Calculated properties

individual ruthenium atom adsorbed on the (111) surface of silver under an equibiaxial compressive strain of 3% by r2SCAN+rVV10 → d$_{min}$(adatom–Ag) at the lowest-energy adsorption site 2.68 angstrom, z$_{ad}$ − z$_{top}$(clean) at the lowest-energy site 2.05 angstrom, Bader charge at the lowest-energy site 0.17 e, abs(μ$_{spin}$) on the adatom (Hirshfeld, lowest site) 2.84 Bohr magnetons, energy of the hcp hollow relative to the fcc hollow 0.009 eV